Simulation summary

Zn2PtTi (F-43m)
functional: DFT-r2SCAN
imaginary part of the interband dielectric function at 3 eV: 17
imaginary part of the interband dielectric function at 5 eV: 15

Zn3Rh (Pm-3m)
functional: DFT-r2SCAN
imaginary part of the interband dielectric function at 0.5 eV: 39
imaginary part of the interband dielectric function at 0.75 eV: 25
imaginary part of the interband dielectric function at 1 eV: 25
imaginary part of the interband dielectric function at 1.25 eV: 12
imaginary part of the interband dielectric function at 1.5 eV: 8.3
imaginary part of the interband dielectric function at 2 eV: 5.7

Zn2Ti6CN (Fm-3m)
functional: DFT-r2SCAN
imaginary part of the interband dielectric function at 3 eV: 13
imaginary part of the interband dielectric function at 5 eV: 7.4

ZnAu3Sr2 (Fmmm)
functional: DFT-r2SCAN
imaginary part of the interband dielectric function at 3 eV: 5.5
imaginary part of the interband dielectric function at 5 eV: 4.3

Ni2CuO4 (Fd-3m)
functional: r2SCAN+U
imaginary part of the interband dielectric function at 0.5 eV: 38
imaginary part of the interband dielectric function at 0.75 eV: 26
imaginary part of the interband dielectric function at 1 eV: 13
imaginary part of the interband dielectric function at 1.25 eV: 8.2
imaginary part of the interband dielectric function at 1.5 eV: 8.1
imaginary part of the interband dielectric function at 2 eV: 3.9

CuAuAl2 (Pmm2)
functional: DFT-r2SCAN
imaginary part of the interband dielectric function at 3 eV: 15
imaginary part of the interband dielectric function at 5 eV: 5.3

Al2Ga2Ba (P4/nmm)
functional: DFT-r2SCAN
imaginary part of the interband dielectric function at 0.5 eV: 37
imaginary part of the interband dielectric function at 0.75 eV: 28
imaginary part of the interband dielectric function at 1 eV: 23
imaginary part of the interband dielectric function at 1.25 eV: 19
imaginary part of the interband dielectric function at 1.5 eV: 22
imaginary part of the interband dielectric function at 2 eV: 28

ordered YMg0.8Zn0.2 (P4/mmm)
functional: DFT-r2SCAN
imaginary part of the interband dielectric function at 0.5 eV: 42
imaginary part of the interband dielectric function at 0.75 eV: 23
imaginary part of the interband dielectric function at 1 eV: 19
imaginary part of the interband dielectric function at 1.25 eV: 21
imaginary part of the interband dielectric function at 1.5 eV: 22
imaginary part of the interband dielectric function at 2 eV: 16

Ca2Ag2Si (Immm)
functional: DFT-r2SCAN
imaginary part of the interband dielectric function at 0.5 eV: 20
imaginary part of the interband dielectric function at 0.75 eV: 20
imaginary part of the interband dielectric function at 1 eV: 19
imaginary part of the interband dielectric function at 1.25 eV: 25
imaginary part of the interband dielectric function at 1.5 eV: 35
imaginary part of the interband dielectric function at 2 eV: 23

Ir2SmB2 (Fddd)
functional: DFT-r2SCAN
imaginary part of the interband dielectric function at 3 eV: 14
imaginary part of the interband dielectric function at 5 eV: 8.1

SnAlMo3Nb3 (R3)
functional: DFT-r2SCAN
imaginary part of the interband dielectric function at 0.5 eV: 107
imaginary part of the interband dielectric function at 0.75 eV: 71
imaginary part of the interband dielectric function at 1 eV: 58
imaginary part of the interband dielectric function at 1.25 eV: 47
imaginary part of the interband dielectric function at 1.5 eV: 33
imaginary part of the interband dielectric function at 2 eV: 27

SnAg3Y3Se8 (R-3m)
functional: r2SCAN+rVV10
imaginary part of the interband dielectric function at 3 eV: 5.9
imaginary part of the interband dielectric function at 5 eV: 13

Ti3ZrSb2P2 (P3m1)
functional: DFT-r2SCAN
imaginary part of the interband dielectric function at 3 eV: 20
imaginary part of the interband dielectric function at 5 eV: 8.2

MnWSrP2 (I-4m2)
functional: DFT-r2SCAN
imaginary part of the interband dielectric function at 0.5 eV: 22
imaginary part of the interband dielectric function at 0.75 eV: 22
imaginary part of the interband dielectric function at 1 eV: 25
imaginary part of the interband dielectric function at 1.25 eV: 12
imaginary part of the interband dielectric function at 1.5 eV: 11
imaginary part of the interband dielectric function at 2 eV: 13

Sn2InMg2 (Cmmm)
functional: DFT-r2SCAN
imaginary part of the interband dielectric function at 0.5 eV: 42
imaginary part of the interband dielectric function at 0.75 eV: 20
imaginary part of the interband dielectric function at 1 eV: 21
imaginary part of the interband dielectric function at 1.25 eV: 38
imaginary part of the interband dielectric function at 1.5 eV: 22
imaginary part of the interband dielectric function at 2 eV: 13

Os2NdB2 (Fddd)
functional: DFT-r2SCAN
imaginary part of the interband dielectric function at 0.5 eV: 36
imaginary part of the interband dielectric function at 0.75 eV: 23
imaginary part of the interband dielectric function at 1 eV: 21
imaginary part of the interband dielectric function at 1.25 eV: 19
imaginary part of the interband dielectric function at 1.5 eV: 20
imaginary part of the interband dielectric function at 2 eV: 23